Simulation summary

the (10-10) 2H-aluminum phosphide surface (6.7 Å slab) was studied in DFT-PBE (remark: doubtful: it includes the strain energy of another functional's geometry), where its surface energy γ equals 0.8 J/m².
The (0001) surface of hexagonal Gd2O3 (P-3m1) (11.7 Å film) was studied in DFT-PBEsol, where its surface energy γ equals 0.9 J/m².
Within DFT (LDA), the (11-20) trigonal MgZnTe2 surface (P3m1, #156) (8.8 Å slab) (remark: doubtful: it includes the strain energy of another functional's geometry) is found to have a surface energy γ of 0.4 J/m².
Within PET-OMat-S (machine-learned potential), the (10-11) rhombohedral Sn4As3 surface (R-3m, #166) (10.6 Å slab) is found to have a surface energy γ of 0.4 J/m².
the (100) monoclinic PtCu5 surface (C2/m, #12) (10.5 Å slab) was studied in AM05 (remark: doubtful: it includes the strain energy of another functional's geometry), where its surface energy γ equals 2.1 J/m².
the (11-20) hexagonal HfMoN2 surface (P-6m2, #187) (4.4 Å slab) was studied in DFT-PBEsol, where its surface energy γ equals 2.6 J/m².
Within PET-OMat-S+D3(BJ) (machine-learned potential), the (010) monoclinic AuCuIn2O4 surface (C2/m, #12) (5.0 Å slab) is found to have a surface energy γ of 1.1 J/m².
Within DFT (LDA), the (010) surface of KNO3 phase IV (Pnma) (5.3 Å film) is found to have a surface energy γ of 0.3 J/m².
the (11-20) rhombohedral InAlAsSb surface (R3m, #160) (5.9 Å slab) was studied in DFT (LDA), where its surface energy γ equals 0.7 J/m².
the (10-10) rhombohedral InAlSe3 surface (R32, #155) (5.9 Å slab) was studied in DFT-PBE, where its surface energy γ equals 0.1 J/m².
the (010) orthorhombic AlBN2 surface (Pmc2_1, #26) (15.0 Å slab) was studied in DFT-PBE (remark: doubtful: it includes the strain energy of another functional's geometry), where its surface energy γ equals 2.7 J/m².
the (100) orthorhombic PtNiSi2 surface (Pmn2_1, #31) (3.5 Å slab) was studied in CHGNet 0.3.0 (machine-learned potential), where its surface energy γ equals 0.9 J/m².
the (110) cubic aluminum arsenide surface (8.1 Å slab) was studied in SevenNet-0+D3(BJ) (machine-learned potential), where its surface energy γ equals 0.8 J/m².
The (10-10) surface of HfTa2C3 (P-3m1) (8.3 Å film) was studied in revPBE (remark: doubtful: it includes the strain energy of another functional's geometry), where its surface energy γ equals 3.7 J/m².
the (001) fcc iron surface (Fm-3m, #225) (7.0 Å slab) was studied in revPBE (remark: not the ground state), where its surface energy γ equals 1.6 J/m². Experimentally, Fe (γ, Fm-3m) has a mean surface energy of 2.1 J/m² (polycrystal).
the (001) orthorhombic Nb3CN2 surface (Immm, #71) (9.5 Å slab) was studied in DFT-PBEsol (remark: doubtful: it includes the strain energy of another functional's geometry), where its surface energy γ equals 2.1 J/m².
Within RPBE, the (100) surface of Ga2Ta3 (P4/mbm) (3.4 Å film) (remark: doubtful: it includes the strain energy of another functional's geometry) is found to have a surface energy γ of 2.3 J/m².
Within DFT-PBE, the (001) surface of rock-salt HfN (Fm-3m) (13.6 Å film) is found to have a surface energy γ of 1.4 J/m².
The (010) surface of GeSi2N4 (P21/m) (4.4 Å film) was studied in DFT-PBE (remark: doubtful: it includes the strain energy of another functional's geometry), where its surface energy γ equals 2.5 J/m².
Within PW91, the (11-20) trigonal PbSiC2 surface (P3m1, #156) (3.4 Å slab) is found to have a surface energy γ of 0.9 J/m².
the (100) monoclinic WMo5 surface (C2/m, #12) (3.8 Å slab) was studied in DFT (r2SCAN), where its surface energy γ equals 3.1 J/m².
Within RPBE+D3, the (111) face of cubic LaB6 (lanthanum hexaboride) (Pm-3m, #221) (11.9 Å slab) (remark: doubtful: it includes the strain energy of another functional's geometry) is found to have a surface energy γ of 1.8 J/m².
the (11-20) hexagonal TaNbC2 surface (P-6m2, #187) (3.7 Å slab) was studied in DFT-PBEsol (remark: doubtful: it includes the strain energy of another functional's geometry), where its surface energy γ equals 2.4 J/m².
Within PBEsol+D3, the (001) surface of θ-Al2O3 (C2/m) (11.0 Å film) (remark: doubtful: it includes the strain energy of another functional's geometry) is found to have a surface energy γ of 2.2 J/m². When Al2O3 (phase not stated) is measured, the mean surface energy is 0.9 J/m².
the (11-20) rhombohedral Si2CGe surface (R3m, #160) (8.5 Å slab) was studied in PBE+D3(BJ) (remark: doubtful: it includes the strain energy of another functional's geometry), where its surface energy γ equals 0.6 J/m².
Within PBEsol+D3, the (11-20) rhombohedral KO3Br surface (R3m, #160) (14.8 Å slab) (remark: doubtful: it includes the strain energy of another functional's geometry) is found to have a surface energy γ of 0.4 J/m².
The (100) surface of In4GaAs5 (Imm2) (8.6 Å film) was studied in DFT (r2SCAN), where its surface energy γ equals 0.6 J/m².
Within DFT (r2SCAN), the (11-20) surface of PbZnS2 (R3m) (5.8 Å film) is found to have a surface energy γ of 0.4 J/m².
Within DFT (LDA), the (100) tetragonal zirconium oxysulfide surface (3.6 Å slab) (remark: doubtful: it includes the strain energy of another functional's geometry) is found to have a surface energy γ of 1.0 J/m².
Within DFT-PBEsol, the (11-20) rhombohedral HgZnTe2 surface (R3m, #160) (8.9 Å slab) is found to have a surface energy γ of 0.2 J/m².
The (110) surface of MoSi2-type Ti2Pd (I4/mmm) (8.8 Å film) was studied in DFT-PBE, where its surface energy γ equals 1.9 J/m².
the (311) cubic CoCu2 surface (Fm-3m, #225) (4.9 Å slab) was studied in MACE-MPA-0 (machine-learned potential), where its surface energy γ equals 0.3 J/m².